Task: estimate the PBE0-D3(BJ)/SMD//B3LYP-D4 with no outer waters result for the aqueous conversion of [Hf(H3SiO4)(OH)5]²⁻ (octahedral, singlet, ligand bound by 1 O, protonated at O ×3) to [Hf(H2SiO4)(OH)4]²⁻ (octahedral, singlet, ligand bound by 2 O, protonated at O ×2) (balanced by liquid water; ligand, in any protonation state: silicate) (remark: not checked against measurements).
Answer: standard Gibbs free energy change at 25 °C 16.4 kJ/mol

Task: estimate the PBEsol result for monolayer GeSe (SnS type) (at +2% strain along the zigzag axis with the other axis held, in a form with the polar displacement turned along the zigzag axis, on the polar form's lattice) (remark: not checked against measurements).
Answer: energy measured from that of the polar phase 11.18 meV per 4-atom cell

Task: estimate the scalar-relativistic r2SCAN result for the H–Br pair (neutral atoms, isolated) (lowest electronic state found).
Answer: HOMO energy at 0.25 Å -9.19 eV, HOMO energy at 0.3 Å -9.16 eV, HOMO energy at 0.35 Å -9.10 eV, HOMO energy at 0.4 Å -8.99 eV, HOMO energy at 0.45 Å -8.85 eV and HOMO energy at 0.5 Å -8.71 eV

Task: estimate the PBE0-D3(BJ) on r2SCAN+rVV10 geometries result for the reaction Si-O + H2O → Si-OH + H-O of one molecule with one Si-O bond in a-HfSiO4 (at one 1.59 Å bond picked for a low transition state, with the attacked Si bonded to 4 O, and the leaving O to 1 Si and 1 Hf at an angle of 117° to the bond) (remark: the same calculation in r2SCAN+rVV10 missed its lab check on reaction energies; a learned potential made the glass; other bonds change too; the search is unsure in glasses with a metal; the attacked bond doesn't fully break).
Answer: ΔrE relative to the infinitely separated molecule and glass, negative if exoergic -0.37 eV

Task: estimate the r2SCAN+rVV10 result for the reaction Si-N + CH3OH → Si-OCH3 + H-N of one molecule with one Si-N bond in amorphous SiCN:H with a hydrogen content of 39 at.% (simulation cell Si36N22C28H54) (at one 1.79 Å bond picked for a low product, with the attacked Si bonded to 4 N, and the leaving N to 3 Si at angles of 112° and 127° to the bond, at the transition state) (remark: the glass is a bond-switching model).
Answer: imaginary-mode wavenumber with the rest of the host held rigid 1521 cm⁻¹, Si(attacked)–N(leaving) distance 1.89 Å, d(Si–O) between the attacked atom and the O from the molecule 1.94 Å, distance between the attacking molecule's oxygen and the transferring hydrogen 1.23 Å and distance between the leaving N and the transferred H 1.40 Å

Task: estimate the TASK result for a Si dangling bond (backed by three O) near the interface of SiO2 on Si0.5Ge0.5(001) strained to Si (3.2 Å into the amorphous SiO2 from interface 2) (remark: one site in one model; the same calculation in HSE06 missed its lab check).
Answer: effective correlation energy U_eff at charge state 0 1.78 eV

Q: What does DD-PBE0 give for H interstitial in amorphous In-Ga-Zn-O (In:Ga:Zn = 4:2:3) (168-atom sample no. 5, Fermi level at the conduction band minimum, against ½H2) (remark: a learned potential made the glass; not checked against measurements; includes a lasting rearrangement of the glass)?
A: The minimum E_form over sites (q = -1, hydroxyl next to 2 trapped electrons) is 0.05 eV.

Q: What does PBE0-D3(BJ)//ωB97X-D3(BJ) give for the gas-phase dissociation CH3C≡CH → C2H + CH3 (parent molecule: propyne) (remark: not checked against measurements)?
A: The bond dissociation energy at 0 K is 5.48 eV.